DFT results

formula & symmetry & system & functional & remark & result \\
\hline
Pd₂GeSb & Pmc2₁ & - & DFT (PBEsol) & - & bulk modulus 116 GPa \\
TaNi₂B₂ & I4/mmm & - & rVV10 & - & density of states within about 0.2 eV of the Fermi level 0.597 states/eV per atom \\
Rb₂AlH₅ & P4/mmm & - & PET-OMAD-S (machine-learned potential) & without LO-TO splitting & highest zone-center phonon frequency 1459 cm⁻¹ \\
Mg3Mn3Se4Te2 & P3m1 & on the lattice of Mg3Zn3Se4Te2 & AM05 & - & density of states within about 0.4 eV of the Fermi level 0.352 states/eV per atom; spin polarisation near the Fermi level -78.10 %; largest spin moment on one atom 4.303 μB \\
MgCd₂ZnS₄ & P-42m & - & DFT (PBEsol) & - & longitudinal speed of sound in a polycrystal 4.781 km/s; transverse speed of sound in a polycrystal 2.270 km/s; elastic Debye temperature 268.4 K \\
RbO₃Cl & R3m & - & DFT (PBEsol) & - & lowest optical phonon at the zone centre (negative if imaginary) 74.19 cm⁻¹ \\
Mg₆Ga₃Si₂Ge & C2 & -0.8% biaxial strain in the (001) plane & DFT (r2SCAN) & - & lattice constant a 8.826 Å; lattice constant b 9.481 Å; lattice constant c 5.708 Å; density 3.502 g/cm³; mean distance to the nearest neighbour 2.576 Å; shortest distance from Mg to its first shell of neighbours 2.675 Å \\
VRuCo2 & P4/mmm & - & BLYP & - & density of states within about 0.4 eV of the Fermi level 1.047 states/eV per atom \\
Li3Au3H4F2 & Cm & - & vdW-DF2 & - & formation energy -1.04 eV per atom \\
LiMgBO₃ & P-1 & - & DFT (r2SCAN) & - & lowest optical phonon at the zone centre (negative if imaginary) 176.8 cm⁻¹; mean electronic relative permittivity 2.602; long-wavelength refractive index (mean over directions) 1.613 \\
Be2Cd2SeTe3 & Amm2 & - & DFT (PBEsol) & doubtful & mean electronic relative permittivity 8.111; mean lattice thermal conductivity at 300 K 6.811 W/(m K); mean lattice thermal conductivity at 300 K with a single isotope of each element 7.045 W/(m K); long-wavelength refractive index (mean over directions) 2.848 \\
Sr₂LiSi & Amm2 & - & hybrid DFT (HSE06) & doubtful: it includes the strain energy of another functional's geometry & formation energy -0.19 eV per atom \\